Simulation summary

Compound, Symmetry, System, Functional, Mean atomic volume [Å3/atom]
Si2CGe, P3m1, -, PET-OMat-S (machine-learned potential), 15.3
CdZnTe2, R3m, -, PBEsol, 31.1
intermetallic Ag5Cu3, P4/mmm, -1.5% uniaxial strain along [110], HSE06, 15.6
intermetallic BaLaCu2Bi2, P-3m1, -, HSE06, 28.6